Formula; Symmetry; Method; Shear elastic modulus [GPa]; Young's modulus (Y) [GPa]
GdFeO3; Pnma; r2SCAN+U; 88; 228
Mg4In; I4/m; DFT-r2SCAN; 21; 55
BaBO3; Pnma; DFT-r2SCAN; 11; 32
BeBO3; P21/c; DFT-r2SCAN; 40; 103
FeIr8; I4/mmm; DFT-r2SCAN; 205; 512
Zn13Sb8As2; C2; DFT-r2SCAN; 31; 77
Pd2Ga2O7; C2/m; DFT-r2SCAN; 55; 141
Ta2IrAl3; P63/mmc; DFT-r2SCAN; 119; 299